{"formula": "MgGaH5", "sg": "Pnma, No. 62", "xc": "r2SCAN", "E_f [eV/atom]": -0.06}
{"formula": "Pm3Si5", "sg": "Fdd2, No. 43", "xc": "r2SCAN", "E_f [eV/atom]": -0.74}
{"formula": "LaPtAl3", "sg": "I4mm, No. 107", "xc": "r2SCAN", "E_f [eV/atom]": -0.92}
{"formula": "Ta2NiGa3", "sg": "P63/mmc, No. 194", "xc": "r2SCAN", "E_f [eV/atom]": -0.39}
{"formula": "RuGe63", "sg": "P-43m, No. 215", "xc": "r2SCAN", "E_f [eV/atom]": 0.02}
{"formula": "Na2ZnRhO4", "sg": "P2/c, No. 13", "xc": "HSE06", "E_f [eV/atom]": -1.32}
{"formula": "Pa15GeN16", "sg": "Im-3m", "xc": "PBEsol", "E_f [eV/atom]": -1.59}
{"formula": "La24InTi7O48", "sg": "P1, No. 1", "xc": "HSE06", "E_f [eV/atom]": -3.38}
{"formula": "Li2ZnSnO4", "sg": "I-4m2, No. 119", "xc": "r2SCAN", "E_f [eV/atom]": -1.92}
{"formula": "RbBa8Ag7Te8F8", "sg": "I-4m2", "case": "no spin", "xc": "r²SCAN+rVV10", "E_f [eV/atom]": -2.21}
{"formula": "Mg5Ti13O30", "sg": "Pm, No. 6", "xc": "r2SCAN", "E_f [eV/atom]": -3.27}
{"formula": "BaAgAs", "sg": "P63/mmc, No. 194", "xc": "r2SCAN", "E_f [eV/atom]": -0.93}